First-principles data

With RPBE//rev-vdW-DF2, we obtain for the formation of NH2NH* and H* from N2H4* on the Rh(111) slab with Cp preadsorbed at a surface density of 1.3 nm⁻² (1.57 nm² of surface per periodic cell) (remark: any barrier to entering the layer is left out) an apparent activation barrier, referenced to the gas-phase reactant of 0.46 eV.

With optB88-vdW//rev-vdW-DF2, we obtain for H loss from SiHCl3* to give SiCl3* and H* on the Si-terminated (110) facet of Mo3Si already carrying 14.8 F adatoms per nm² (1.35 nm² of surface per periodic cell) (remark: the same calculation in rev-vdW-DF2 missed its lab check on clean surfaces' barriers; the layer has a lower arrangement that the search missed; the surface itself rearranges; counts from the reactant's rearranged layer; the top may be too high, as its layer is in a higher form than the reactant's; may include a further rebuilding of the surface; the barrier may be too low, as DFT didn't follow the whole path) an apparent activation barrier, referenced to the gas-phase reactant of 1.12 eV.

Calculations on the reaction HCl* → Cl* + H* on Si-terminated NiSi2(111) precovered with 5.2 Cl per nm² (1.15 nm² of surface per periodic cell) with r2SCAN+rVV10//rev-vdW-DF2 (remark: the same calculation in rev-vdW-DF2 missed its lab check on clean surfaces' barriers; any barrier to entering the layer is left out) yield an apparent activation barrier, referenced to the gas-phase reactant of 0.05 eV.

Calculations on the reaction Cu(P(CH3)3)(acac)* → Cu(CH3C(O)CHC(CH2)O)(P(CH3)3)* + H* on Al-terminated θ-CuAl2(001) precovered with 5.5 C2H5 per nm² (1.83 nm² cell, acac: acetylacetonate) with RPBE//rev-vdW-DF2 (remark: the surface itself rearranges; the layer rearranges into a higher form than its reference, and a lower one may exist) yield an apparent activation barrier, referenced to the gas-phase reactant of 4.69 eV.

With rev-vdW-DF2, we obtain for CH3OH* decomposition to CH3O* + H* over Ru(10-15) in the presence of coadsorbed ethylcyclopentadienyl (EtCp) at 1.8 nm⁻² (1.69 nm² of surface per periodic cell) (remark: this method missed its lab check on clean surfaces' barriers; any barrier to entering the layer is left out) an apparent activation barrier, referenced to the gas-phase reactant of -0.28 eV.

Calculations on the reaction Ta(CH3)3Cl2* → Ta(CH3)2Cl2* + CH3* on Si-terminated TaSi2(10-12) precovered with 13.8 H per nm² (1.53 nm² cell) with RPBE//rev-vdW-DF2 (remark: the surface itself rearranges) yield an apparent activation barrier, referenced to the gas-phase reactant of 1.73 eV.

With optB88-vdW//rev-vdW-DF2, we obtain for the reaction (CH3)2NNH2* → N(CH3)2* + NH2* on Ir(111) precovered with 1.9 hfac per nm² (1.61 nm² cell, hfac: hexafluoroacetylacetonate) (remark: the same calculation in rev-vdW-DF2 missed its lab check on clean surfaces' barriers; any barrier to entering the layer is left out) an apparent activation barrier, referenced to the gas-phase reactant of -2.02 eV.

Calculations on the reaction SiH2I2* → SiH2I* + I* on Co/Si-terminated CoSi(100) precovered with 2.6 acac per nm² (1.56 nm² cell, acac: acetylacetonate) with RPBE//rev-vdW-DF2 yield an apparent activation barrier, referenced to the gas-phase reactant of 0.44 eV.

Calculations on Ni(iPr-amd)2* → Ni(CH3CH(CH3)NC(CH3)NC(CH3)CH3)(iPr-amd)* + H* on Al/Ni-terminated NiAl(110) precovered with 3.0 C2H5 per 100 Å² (1.64 nm² cell, iPr-amd: N,N'-diisopropylacetamidinate) with RPBE//rev-vdW-DF2 yield an apparent activation barrier, referenced to the gas-phase reactant of 3.01 eV.

Calculations on Mo((CH3)3CN)2(N(CH3)2)2* → Mo((CH3)3CN)2(CH3NCH2)(N(CH3)2)* + H* on Mo(110) at an Si precoverage of 14.3 nm⁻² (1.75 nm² of surface per periodic cell) with optB88-vdW//rev-vdW-DF2 (remark: the same calculation in rev-vdW-DF2 missed its lab check on clean surfaces' barriers) yield an apparent activation barrier, referenced to the gas-phase reactant of -0.37 eV.

With rev-vdW-DF2, we obtain for the reaction Al(CH3)2Cl* → Al(CH3)Cl* + CH3* on Al-terminated RuAl(100) precovered with 2.5 Me-amd per nm² (1.61 nm² cell, Me-amd: N,N'-dimethylacetamidinate) (remark: this method missed its lab check on clean surfaces' barriers; the layer rearranges into a higher form than its reference, and a lower one may exist; any barrier to entering the layer is left out) an apparent activation barrier, referenced to the gas-phase reactant of -0.54 eV.

With rev-vdW-DF2, we obtain for bond scission in Al(CH3)2Cl* to give Al(CH3)Cl* and CH3* on Al-terminated Al3Ta(110) with a pre-existing F adlayer of 15.1 atoms per nm² (1.4 nm² of surface per periodic cell) (remark: this method missed its lab check on clean surfaces' barriers; the layer has a lower arrangement that the search missed; the saddle has no imaginary mode on a rigid slab; the surface itself rearranges; counts from the reactant's rearranged layer; the search may have missed a lower arrangement of the layer; may include a further rebuilding of the surface; any barrier to entering the layer is left out) an apparent activation barrier, referenced to the gas-phase reactant of 0.15 eV.